First-principles data

| Compound | Case | Theory | Ca IAO atomic charge [e] | IAO charge on the NH$_2$OH ligand [e] | Average intrinsic atomic orbital (IAO) charge per coordinated water molecule [e] | IAO charge on the most positive H [e] |
|---|---|---|---|---|---|---|
| aqueous [Ca(NH$_2$OH)(H$_2$O)$_7$]²⁺ ion | square antiprismatic, singlet, ligand bound by 1 O on N, protonated at amine N; ligand, in any protonation state: hydroxylamine | ωB97M-V/SMD//B3LYP-D4 with no outer waters | 1.76 | 0.08 | 0.02 | 0.426 |